Computed values

## bare Mo(110) surface relative to amorphous SiO₂ with 4.1 OH nm⁻², initial uptake of MoO2Cl2 after the inhibitor hexamethyldisilazane (100 Pa; a layer with a one-molecule gap in each cell wherever it stays), precursor partial pressure 10 Pa
transition-state theory on r2SCAN+rVV10 (no better than guessing on published processes) results
remark: this method missed its lab check on sticking probabilities; first steps on ideal surfaces, not a film's selectivity; one patch of a glass that a learned potential made; the reference surface relaxed to a lower form; the slab has a lower form; this approach missed its lab check on selectivity
log10(R_Mo(110)/R_SiO₂) for uptake at 250 °C: 6.3